Simulation summary

Ba₇Sr₂Si₁₂O₁₅(CN₂)₆N₈ (P1, triclinic) was studied in PBE0, where its computed minimum vertical gap between the valence and conduction bands equals 5.79 eV and its theoretical density equals 3.62 g cm⁻³.
Ba₂LaGaO₅ (P2₁/c, monoclinic) was studied in HSE06, where its computed minimum vertical gap between the valence and conduction bands equals 5.36 eV and its computed band gap in the presence of spin-orbit coupling equals 5.30 eV.
Within HSE06, antiperovskite Sr₃GeO (Pnma, orthorhombic) is found to have a computed minimum vertical gap between the valence and conduction bands of 0.73 eV.
Within HSE06, PdF2-type zinc fluoride is found to have a computed minimum vertical gap between the valence and conduction bands of 6.09 eV. In the lab, ZnF2 (P42/mnm) shows a band gap of 7.0 eV.
Li2Ag4PbBr8 (P-3m1) was studied in HSE06, where its computed minimum vertical gap between the valence and conduction bands equals 3.11 eV.
Within HSE06, Si2C3H6 (Fd-3m) is found to have a computed minimum vertical gap between the valence and conduction bands of 3.70 eV, a theoretical density of 0.89 g cm⁻³ and an E_hull (compound itself excluded from the hull) of 74 meV atom⁻¹.
YCo₃O₆ (Cmcm, orthorhombic) was studied in HSE06, where its computed minimum vertical gap between the valence and conduction bands equals 4.18 eV.
Within HSE06, SiTeSe (I2₁2₁2₁, orthorhombic) is found to have a computed minimum vertical gap between the valence and conduction bands of 2.01 eV and a computed band gap in the presence of spin-orbit coupling of 1.92 eV.
Within r²SCAN+U, RaCr2VO6 (Cmc21) is found to have a computed minimum vertical gap between the valence and conduction bands of 1.43 eV.
Cs₂SnTe₃ (P2₁/c, monoclinic) was studied in HSE06, where its computed minimum vertical gap between the valence and conduction bands equals 1.53 eV.
Within HSE06+D3, Bi2GeS4 (R-3m) is found to have a computed minimum vertical gap between the valence and conduction bands of 1.04 eV, a theoretical density of 6.35 g cm⁻³ and an E_hull (compound itself excluded from the hull) of 75 meV atom⁻¹.
Within HSE06, Zn₃Se₂Cl₂ (P4̄m2, tetragonal) is found to have a computed minimum vertical gap between the valence and conduction bands of 3.24 eV, a theoretical density of 3.98 g cm⁻³ and an E_hull (compound itself excluded from the hull) of 8 meV atom⁻¹.